Simulation summary

A missing gallium atom next to a substitutional sulfur impurity at the nitrogen site in wurtzite gallium mononitride (P6₃mc) (lowest formation energy configuration for each q) was studied in HSE06 hybrid DFT (remark: the spin is unsure; not checked against measurements), where its change in defect formation energy at -1.5% volumetric strain under hydrostatic deformation, charge state +1, Fermi level at the VBM equals 189 meV, its change in defect formation energy at +1.5% volumetric strain under hydrostatic deformation, charge state +1, Fermi level at the VBM equals -200 meV, its ΔE_form (-2% biaxial strain, (001) plane, q = +1, E_F at VBM) equals 525 meV, its ΔE_form (+2% biaxial strain, (001) plane, q = +1, E_F at VBM) equals -501 meV, its ΔE_form (-1% strain, uniaxial stress ∥ [100], q = +1, E_F at VBM, most stable orientation) equals 131 meV and its ΔE_form (+1% strain, uniaxial stress ∥ [100], q = +1, E_F at VBM, most stable orientation) equals -69 meV.

A substitutional scandium impurity at the zirconium site next to a substitutional magnesium impurity at the zirconium site in monoclinic zirconium(IV) oxide (P2₁/c) (lowest formation energy configuration for each q) was studied in HSE06 hybrid DFT (remark: the pair may not be bound; not checked against measurements), where its change in defect formation energy at -1.5% volumetric strain under hydrostatic deformation, charge state -3, Fermi level at the VBM equals 55 meV, its change in defect formation energy at +1.5% volumetric strain under hydrostatic deformation, charge state -3, Fermi level at the VBM equals -9 meV, its ΔE_form (-2% biaxial strain, (001) plane, q = -3, E_F at VBM) equals 322 meV, its ΔE_form (+2% biaxial strain, (001) plane, q = -3, E_F at VBM) equals -207 meV, its strain-induced shift in formation energy for charge state q = -3 with E_F at the valence band maximum, uniaxial stress along [100], ε = -1% equals 119 meV and its strain-induced shift in formation energy for charge state q = -3 with E_F at the valence band maximum, uniaxial stress along [100], ε = +1% equals -114 meV.

A substitutional tantalum impurity at the hafnium site next to a substitutional silicon impurity at the hafnium site in hafnium(IV) oxide (HfO₂) (Pca2₁) (lowest formation energy configuration for each q) was studied in HSE06 hybrid DFT (remark: not checked against measurements), where its change in defect formation energy at -1.5% volumetric strain under hydrostatic deformation, charge state +1, Fermi level at the VBM equals -69 meV, its change in defect formation energy at +1.5% volumetric strain under hydrostatic deformation, charge state +1, Fermi level at the VBM equals 33 meV, its ΔE_form (+2% biaxial strain, (001) plane, q = +1, E_F at VBM) equals -258 meV, its strain-induced shift in formation energy for charge state q = +1 with E_F at the valence band maximum, uniaxial stress along [100], ε = -1% equals 88 meV and its strain-induced shift in formation energy for charge state q = +1 with E_F at the valence band maximum, uniaxial stress along [100], ε = +1% equals -109 meV.

Within HSE06 hybrid DFT, hydrogen in an interstitial position next to a substitutional hafnium impurity at the aluminum site in theta-aluminum(III) oxide (C2/m) (lowest formation energy configuration for each q) (remark: not checked against measurements) is found to have a change in defect formation energy at -1.5% volumetric strain under hydrostatic deformation, charge state 0 of 271 meV, a change in defect formation energy at +1.5% volumetric strain under hydrostatic deformation, charge state 0 of -262 meV, a strain-induced shift in formation energy under -2% in-plane biaxial strain on (001), charge state q = 0 of 668 meV, a strain-induced shift in formation energy under +2% in-plane biaxial strain on (001), charge state q = 0 of -622 meV, a ΔE^f (q = 0, σ ∥ [100], ε = -1%) of 104 meV and a ΔE^f (q = 0, σ ∥ [100], ε = +1%) of -98 meV.

A substitutional vanadium impurity at the silicon site next to a substitutional beryllium impurity at the silicon site in 4H-carborundum (P6₃mc) (lowest formation energy configuration for each q) was studied in HSE06 hybrid DFT (remark: not checked against measurements), where its change in defect formation energy at -1.5% volumetric strain under hydrostatic deformation, charge state -1, Fermi level at the VBM equals 14 meV, its change in defect formation energy at +1.5% volumetric strain under hydrostatic deformation, charge state -1, Fermi level at the VBM equals -20 meV, its ΔE_form (-2% biaxial strain, (001) plane, q = -1, E_F at VBM) equals 8 meV, its ΔE_form (+2% biaxial strain, (001) plane, q = -1, E_F at VBM) equals -263 meV, its ΔE_form (-1% strain, uniaxial stress ∥ [100], q = -1, E_F at VBM, most stable orientation) equals -57 meV and its ΔE_form (+1% strain, uniaxial stress ∥ [100], q = -1, E_F at VBM, most stable orientation) equals -88 meV.